{"compound": "Cu₂SiTe₂Se", "space_group": "Imm2", "system": "(010) surface plane, slab: large", "method": "RPBE", "remark": "relaxed again to a volume 8% larger than its try's", "OOH adsorption energy using the revised PBE functional of Hammer, Hansen and Nørskov [eV]": 3.884}
{"compound": "CaAuSb", "space_group": "F-43m", "system": "(110) surface, slab: large", "method": "RPBE", "OOH adsorption energy using the revised PBE functional of Hammer, Hansen and Nørskov [eV]": 2.23}
{"compound": "AgAsS", "space_group": "Pnma", "system": "(100) surface", "method": "RPBE", "remark": "relaxed again to a b axis 6% longer than its try's", "OOH adsorption energy using the revised PBE functional of Hammer, Hansen and Nørskov [eV]": 4.70}
{"compound": "Pd20Te7", "space_group": "R-3", "method": "RPBE", "remark": "+4.21 eV on another face", "OOH adsorption energy using the revised PBE functional of Hammer, Hansen and Nørskov [eV]": 3.912}
{"compound": "yttrium ruthenium oxide Y₂Ru₂O₇", "space_group": "Fd3̄m", "system": "(110) surface plane", "method": "RPBE", "OOH adsorption energy using the revised PBE functional of Hammer, Hansen and Nørskov [eV]": 3.29}
{"compound": "magnesium silver antimonide MgAgSb", "space_group": "F4̄3m", "system": "(110) surface plane, slab: large", "method": "RPBE", "OOH adsorption energy using the revised PBE functional of Hammer, Hansen and Nørskov [eV]": 2.503}